Task: estimate the r2SCAN result for cubic Ti3CuAl2N [Fd-3m, cubic].
Answer: Cu quadrupolar coupling magnitude 3.95 MHz, highest ν_NQR(Cu) 1.98 MHz, Vzz at the Al nucleus -0.56 ×10²¹ V/m², (Vxx − Vyy)/Vzz at the Al site 0.00, Al quadrupolar coupling magnitude 1.97 MHz and highest ν_NQR(Al) 0.592 MHz

Task: estimate the r2SCAN+rVV10 result for orthorhombic Y2ZnSb [Amm2, orthorhombic].
Answer: Sb quadrupolar coupling magnitude 103 MHz and highest ν_NQR(Sb) 29.9 MHz

Q: What does r2SCAN+rVV10 give for trigonal RbMgAsCl6 [P312, trigonal]?
A: The Mg quadrupolar coupling magnitude is 0.196 MHz, the highest ν_NQR(Mg) is 0.059 MHz, the Vzz at the As nucleus is -0.24 ×10²¹ V/m², the (Vxx − Vyy)/Vzz at the As site is 0.00, the As quadrupolar coupling magnitude is 1.82 MHz and the highest ν_NQR(As) is 0.912 MHz.

Q: What does r2SCAN give for monoclinic CuCo2Se4 [C2/m, monoclinic]?
A: The Co quadrupolar coupling magnitude is 14.7 MHz and the highest ν_NQR(Co) is 3.08 MHz.

Task: estimate the r2SCAN result for V3GaN [Cmcm].
Answer: N quadrupolar coupling magnitude 0.426 MHz and highest ν_NQR(N) 0.383 MHz

Q: What does r2SCAN+U give for triclinic CuTa2O6 [P-1, triclinic]?
A: The Ta quadrupolar coupling magnitude is 1704 MHz and the highest ν_NQR(Ta) is 340 MHz.

Task: estimate the r2SCAN result for NaCuTiSeS2 [Cmcm].
Answer: Cu quadrupolar coupling magnitude 6.72 MHz, highest ν_NQR(Cu) 3.83 MHz, Vzz at the Ti nucleus 3.15 ×10²¹ V/m², (Vxx − Vyy)/Vzz at the Ti site 0.19, Ti quadrupolar coupling magnitude 18.8 MHz and highest ν_NQR(Ti) 4.01 MHz

Q: What does r2SCAN+rVV10 give for orthorhombic K2Hg2Bi [Immm, orthorhombic]?
A: The Bi quadrupolar coupling magnitude is 473 MHz and the highest ν_NQR(Bi) is 78.3 MHz.